Calculated properties

fluorine-passivated β-Ga2O3(010) with 11.6 fluorine atoms per nm², ligand transfer F* + AlCl(CH3)2 → Cl* + AlF(CH3)2, which hands Cl to a top Ga atom (originally bonded to 3 F and 2 O; already with 2 Cl in place of as many F), A = 1.37 nm² per surface cell by ωB97M-V//r2SCAN+rVV10 (remark: r2SCAN+rVV10 missed its lab check on barriers; a higher saddle may lie on the way; other bonds change too; the surface is metastable, as it has a lower form) => Ea,rev (from the adsorbed products) 0.32 eV